alpha-quartz SiO2 (P3221), C on Si's site next to a vacancy of O, net spin 1 μB at charge +1 and 0 μB at charge 0, in a metastable form at charge 0 / r2SCAN meta-GGA (remark: one charge is never the lowest (negative U); one vibration describes it poorly; from an extrapolated curve; such barriers missed their lab check, and real ones can be far lower) / classical barrier for hole capture at charge state 0 (configuration-coordinate diagram): 0.07 eV / Marcus hole-capture barrier, q = 0: 0.01 eV
wurtzite GaN (P63mc, hexagonal), V_Ga-P_N, total magnetic moment 1 μB for q = -2 and 0 μB for q = -3 / DD-r²SCAN (remark: the same atoms are lower as another defect; such barriers missed their lab check, and real ones can be far lower) / ΔEb for electron capture, q = -2 (classical, from potential energy curves along the configuration coordinate): 0.00 eV / Marcus barrier for electron capture in charge state -2: 0.01 eV